Computed values

- Ga4Al4P7As [R3m], substitutional zinc on the aluminum site (site 4 of 4), 1 of 12 replaced: PBEsol+D3(BJ) calculated maximum bandgap in the neighbourhood of the Fermi energy 1.121 eV, calculated energy gap between occupied and unoccupied states 0.000 eV